According to r²SCAN ΔSCF, an In atom (with a share of the trapped electrons; neighbours O at 2.22, 2.26, 2.28 and 2.49 Å; nearest metal Ga at 2.80 Å; 2.67 Å from the defect) at interstitial H (charge -1; as a hydroxyl; nearest metals Ga at 2.5 Å, In at 2.7 Å, In at 2.8 Å, In at 3.0 Å and In at 3.1 Å) in amorphous In-Ga-O with In:Ga = 2:1 (remark: not checked against measurements; a learned potential made the glass; it may ionize in a larger cell; metals trap two of the electrons, and in HSE06 such forms are almost never as stable as charge +1; includes a lasting rearrangement of the glass; without the cell's charged background, about 0.2 eV higher per unit of positive charge) has an indium 3d core-level binding energy minus its mean value in the film without defects of -0.09 eV.

According to r²SCAN ΔSCF, the O_{P}-O_{P} complex in zinc-blende InP (F4̄3m) (charge 0, atom: In with 2 O at 2.69 to 2.70 Å and 2 P at 2.74 Å, 2.7 Å from the defect) (remark: such values missed their lab check, which had only other elements; one k-point can split like atoms by about 0.3 eV) has an E_B(In 3d) − E_B(In 3d, perfect crystal) of -0.34 eV, an initial-state In 3d binding-energy shift with respect to the pristine crystal of -0.34 eV and a final-state term of the In 3d CLS (referenced to the defect-free bulk) of 0.00 eV.

At the r²SCAN ΔSCF level, an In atom (neighbours O at 2.10, 2.10, 2.15, 2.27, 2.34 and 2.34 Å; nearest metal Zn at 2.89 Å; 3.76 Å from the defect) at interstitial H (charge +1; as a hydroxyl; nearest metals Zn at 2.5 Å, Ga at 2.5 Å, Zn at 2.5 Å, In at 2.7 Å and In at 2.7 Å) in amorphous multicomponent oxide with In, Ga and Zn cations in a mole ratio of 2:1:2 (remark: not checked against measurements; a learned potential made the glass; includes a lasting rearrangement of the glass; without the cell's charged background, about 0.2 eV higher per unit of positive charge) shows an indium 3d core-level binding energy minus its mean value in the film without defects of -0.09 eV.

According to HSE06 ΔSCF on r²SCAN geometries, an In atom (neighbours O at 2.10, 2.13, 2.21, 2.24, 2.26 and 2.28 Å; nearest metal In at 3.12 Å) in amorphous In-Ga-O with In:Ga = 3:1 (defect-free, melt-quenched sample 5) (remark: not checked against measurements; a learned potential made the glass) has an indium 3d core-level binding energy minus its mean value in the film without defects of 0.04 eV.